DFT results

compound & symmetry & theory & remark & Debye temperature Θ$_D$ from the average sound velocity [K] \\
\hline
Nb-Mn compound Nb$_2$Mn & I4/mmm & hybrid DFT (HSE06) & - & 458.7 \\
SrMg$_5$N$_2$Sb$_2$ & I4/mmm & DFT-LDA & - & 461.2 \\
lithium rhodium sulfide (LiRhS$_2$) & P$\bar{3}$m1 & DFT (PBEsol) & - & 394.3 \\
Hg$_3$ZnS$_2$Te$_2$ & Amm2 & Stillinger-Weber (force field) & - & 178.6 \\
cadmium mercury zinc sulfide (Cd$_3$Hg$_2$Zn$_2$S$_7$) & R3m & DFT (PBEsol) & - & 219.6 \\
lutetium thallium indium chloride (LuTl$_2$InCl$_6$) & R3 & hybrid DFT (HSE06) & - & 97.87 \\
BeZn$_4$SSe$_4$ & R3m & hybrid DFT (HSE06) & - & 313.6 \\
SrSb2SnO6 & R3 & DFT (r2SCAN) & doubtful & 267.0 \\